Calculated properties

Zn₂ZrAg (Amm2) by HSEsol → calculated band gap 0.00 eV
MgHfO3 (Cmcm) by MACE-MPA-0 (machine-learned potential) → formation energy from the elements -3.17 eV/atom
AlGaB₃N₅ (R3m), (0001) in-plane biaxial strain of +1.5% by HSE06 → calculated band gap 3.93 eV
tantalum tetraboride (P6₃/mmc) by LDA → density of electronic states g(E) within roughly 0.2 eV on either side of the Fermi level 0.260 states/eV per atom
GeSi₂ (Imma), under 6 GPa by PET-OMat-S (machine-learned potential) → Tr(κ_L)/3 at 300 K 48.10 W m-1 K-1, mean phonon thermal conductivity κ_ph at 300 K, excluding phonon-isotope scattering 53.49 W m-1 K-1
KCsH₂O₂ (P1) by PBEsol (remark: doubtful: it relaxed to a cell whose proportions differ from the given one's by over 8%) → ε(0) 9.4
InAu₂Pt (I4̄m2) by PBEsol → lowest optical-branch frequency at the BZ center (negative for an imaginary mode) 64.10 cm^-1, phonon resistivity ρ_ph perpendicular to c at T = 300 K 12.63 μΩ cm, c-axis electron-phonon resistivity at 300 K 6.877 μΩ cm, dimensionless electron–phonon coupling λ_el-ph 0.353, 300 K electron mean free path 12.30 nm
Mo₃TaTi (Fmm2) by HISS → density of electronic states g(E) within roughly 0.4 eV on either side of the Fermi level 0.685 states/eV per atom
Sn₂TiSe₆ (C2/m), fixed ZrSn₂Se₆ cell by PBEsol+DMFT → largest long-lived d-shell local moment in the paramagnetic state 0.046 Bohr magnetons, largest instantaneous d-shell moment m_inst 1.421 Bohr magnetons
PbSnGeSi (I2₁2₁2₁) by PBEsol → atomic volume 28.7 Å3/atom
β-tin (I4₁/amd), ε_[001] = +1%, uniaxial by r2SCAN-L → density of electronic states g(E) within roughly 0.2 eV on either side of the Fermi level 0.485 states/eV per atom, Fermi velocity averaged over the Fermi surface 12.07 10⁵ m/s, energy relative to the unstrained structure 0.466 meV atom⁻¹, applied uniaxial stress (σ > 0 for tension) 0.540 GPa
VW₃ (P4/mmm) by LDA → compression modulus 310 GPa